DFT results

| crystal | symmetry | system | functional | remark | result |
|---|---|---|---|---|---|
| Ag₂ZrCl₆ | R3̄, No. 148 | biaxially strained by +2% in the (0001) plane | r²SCAN+D3(BJ) | without LO-TO splitting | top zone-centre optical mode 325 cm^-1 |
| RbMgSbCl6 | P312 | - | DD-PBE0 | - | calculated bandgap 5.65 eV |
| CaTi2Ir2 | I4/mmm | - | PBEsol+U | - | density of states N(E) averaged over approximately E_F ± 0.2 eV 0.819 states/eV per atom |
| K2LiScI2Br4 | I4/m | -1.5% biaxial strain in the (110) plane | PBEsol | without LO-TO splitting | top zone-centre optical mode 272 cm^-1 |
| K₄Sr₄AsPBi₂ | I4mm, No. 107 | - | r²SCAN | - | E_form -0.87 eV/atom |
| Li₂PbGeTe₃Se | Cm, No. 8 | - | PBEsol | - | bulk modulus B_0 20 GPa |
| CaZrN2 | R-3m | at 3 GPa | PBEsol | - | atomic volume 12.8 Å3/atom |
| Y₄GePTe₂ | P2/m, No. 10 | - | PET-OMat-S (machine-learned potential) | - | Θ_D (elastic) 298.2 K |
| Li4AgAu3O4 | C2/m | - | RS-DDH | - | calculated bandgap 1.64 eV |
| Rb₄KAgTe₂H₂ | I4/mmm, No. 139 | - | r²SCAN+rVV10 | doubtful: the cell and its end members may not have kept one structure | Rb₂KTeH–Rb₂AgTeH mixing energy (P4/mmm endmembers as reference) -47.01 meV/atom |
| In₂Ga₅N₄As₃ | Cm, No. 8 | - | PBEsol | without LO-TO splitting | top zone-centre optical mode 600 cm^-1 |
| KInSi | P6̄m2, No. 187 | - | PET-MAD-S 1.6 (machine-learned potential) | - | atomic volume 30.9 Å3/atom |